DFT results

At the AM05 level, a chlorine-on-oxygen substitution in Be<sub>2</sub>CsBO<sub>3</sub>F<sub>2</sub> [R32] (1 of 12 replaced) shows a total spin magnetic moment of the cell of 0.992 Bohr magnetons and a highest spin moment of any atom of 0.262 Bohr magnetons. According to r²SCAN, a hafnium-on-lanthanum substitution in Ti<sub>2</sub>LaKO<sub>6</sub> [P4/mmm] (1 of 4 replaced) (remark: doubtful) has a total spin magnetic moment of the cell of 0.330 Bohr magnetons and a highest spin moment of any atom of 0.040 Bohr magnetons. At the PW91 level, Sb substituting for Te (site 2 of 3) in Cd5HgS3Te3 [P3m1] (1 in 9) (remark: doubtful: the moment doesn't fit the electron count, so bands are partly filled on this k-mesh) shows a total spin magnetic moment of the cell of 0.663 Bohr magnetons and a highest spin moment of any atom of 0.112 Bohr magnetons. According to GGA-PBE, P substituting for O (next to 3 Mg and 1 Zn) in MgZnO2 [P3m1] (1 in 18) has a total spin magnetic moment of the cell of 1 Bohr magnetons and a highest spin moment of any atom of 0.301 Bohr magnetons. According to PBE+D3(BJ), a zinc-on-indium substitution (site 4 of 4) in ordered InSe<sub>0.75</sub>S<sub>0.25</sub> [P3m1] (1 of 16 replaced) (remark: doubtful: the moment doesn't fit the electron count, so bands are partly filled on this k-mesh) has a total spin magnetic moment of the cell of 0.556 Bohr magnetons and a highest spin moment of any atom of 0.030 Bohr magnetons. At the LDA level, a carbon-on-nitrogen substitution in AlGa<sub>2</sub>ScN<sub>4</sub> [P-42m] (x_C = 25%) shows a total spin magnetic moment of the cell of 1 Bohr magnetons and a highest spin moment of any atom of 0.645 Bohr magnetons. At the PBE+D3(BJ) level, a neutral gallium vacancy (site 3 of 4) in ordered GaSe<sub>0.75</sub>S<sub>0.25</sub> [P3m1] (biaxial ε<sub>∥</sub> = -2.4% on (0001), 32 atoms/cell) (remark: doubtful: the moment doesn't fit the electron count, so bands are partly filled on this k-mesh) shows a total spin magnetic moment of the cell of 0.556 Bohr magnetons and a highest spin moment of any atom of 0.087 Bohr magnetons. According to GGA-PBEsol, a lead-on-scandium substitution in scandium phosphate [I-4] (1 of 4 replaced) has a total spin magnetic moment of the cell of 1 Bohr magnetons and a highest spin moment of any atom of 0.160 Bohr magnetons. According to LDA, a neutral chlorine vacancy (site 2 of 3) in chromium(III) chloride [P3<sub>2</sub>12] (24-atom supercell) has a total spin magnetic moment of the cell of 19 Bohr magnetons and a highest spin moment of any atom of 3.549 Bohr magnetons. According to GGA-PBEsol, a neutral antimony vacancy in Al<sub>3</sub>PAsSb [Cm] (36-atom supercell) (remark: doubtful: the moment doesn't fit the electron count, so bands are partly filled on this k-mesh) has a total spin magnetic moment of the cell of 0.885 Bohr magnetons and a highest spin moment of any atom of 0.083 Bohr magnetons. According to LDA, a neutral S vacancy in WMoS2Te2 [P-6m2] (24-atom cell) (remark: doubtful: the moment doesn't fit the electron count, so bands are partly filled on this k-mesh) has a total spin magnetic moment of the cell of 0.560 Bohr magnetons and a highest spin moment of any atom of 0.152 Bohr magnetons. According to rev-vdW-DF2, a scandium-on-molybdenum substitution (next to 6 S) in MoSSe [P-6m2] (1 of 8 replaced) (remark: doubtful: the moment doesn't fit the electron count, so bands are partly filled on this k-mesh) has a total spin magnetic moment of the cell of 0.805 Bohr magnetons and a highest spin moment of any atom of 0.145 Bohr magnetons. According to GGA-PBEsol, a neutral nitrogen vacancy (site 1 of 2) in β-germanium nitride (28-atom supercell) (remark: doubtful) has a total spin magnetic moment of the cell of 0.388 Bohr magnetons and a highest spin moment of any atom of 0.042 Bohr magnetons. At the r²SCAN level, In substituting for Mg in CsMgF3 [Pm-3m] (25% In) shows a total spin magnetic moment of the cell of 0.999 Bohr magnetons and a highest spin moment of any atom of 0.497 Bohr magnetons. According to GGA-PBE, an oxygen-on-nitrogen substitution in LaCsNF [R3m] (1 of 7 replaced) (remark: doubtful) has a total spin magnetic moment of the cell of 0.334 Bohr magnetons and a highest spin moment of any atom of 0.009 Bohr magnetons. According to r2SCAN+D3(BJ), a neutral gallium vacancy (site 1 of 2) in AlGa<sub>2</sub>InP<sub>4</sub> [Cm] (32-atom supercell) (remark: doubtful) has a total spin magnetic moment of the cell of 0.268 Bohr magnetons and a highest spin moment of any atom of 0.040 Bohr magnetons. According to LAK, an arsenic-on-selenium substitution in HgCd<sub>2</sub>SeTe<sub>2</sub> [P3m1] (1 of 4 replaced) (remark: doubtful) has a total spin magnetic moment of the cell of 0.412 Bohr magnetons and a highest spin moment of any atom of 0.069 Bohr magnetons. At the WC level, Pb substituting for Al (site 2 of 4) in InAl2N3 [P3m1] (25% Pb) (remark: doubtful) shows a total spin magnetic moment of the cell of 0.000 Bohr magnetons and a highest spin moment of any atom of 0.000 Bohr magnetons. At the LDA level, a neutral nitrogen vacancy in SnMg<sub>2</sub>SiN<sub>4</sub> [I-4] (32-atom supercell) (remark: doubtful: the moment doesn't fit the electron count, so bands are partly filled on this k-mesh) shows a total spin magnetic moment of the cell of 0.868 Bohr magnetons and a highest spin moment of any atom of 0.351 Bohr magnetons. According to r2SCAN0, a neutral N vacancy in Ge2SiN4 [I-42d] (28-atom cell) (remark: doubtful) has a total spin magnetic moment of the cell of 0.250 Bohr magnetons and a highest spin moment of any atom of 0.062 Bohr magnetons. According to AM05, a carbon-on-nitrogen substitution (next to 3 Al and 1 Ga) in ordered Ga<sub>0.5</sub>Al<sub>0.5</sub>N [P3m1] (1 of 18 replaced) has a total spin magnetic moment of the cell of 0.997 Bohr magnetons and a highest spin moment of any atom of 0.342 Bohr magnetons. At the GGA-PBEsol level, a neutral zinc vacancy in ordered Mg<sub>0.75</sub>Zn<sub>0.25</sub>O [Cmmm] (32-atom supercell) shows a total spin magnetic moment of the cell of 2 Bohr magnetons and a highest spin moment of any atom of 0.186 Bohr magnetons. According to PBE+U, a neutral Mn interstitial in MnS [R-3m] (28-atom cell) has a total spin magnetic moment of the cell of 2.999 Bohr magnetons and a highest spin moment of any atom of 4.442 Bohr magnetons. According to r²SCAN, an iron-on-nickel substitution (3-fold site) in Ni<sub>20</sub>B<sub>6</sub>Sn<sub>3</sub> [Fm-3m] (1 of 20 replaced) (remark: doubtful: the moment doesn't fit the electron count, so bands are partly filled on this k-mesh) has a total spin magnetic moment of the cell of 2.891 Bohr magnetons and a highest spin moment of any atom of 2.303 Bohr magnetons.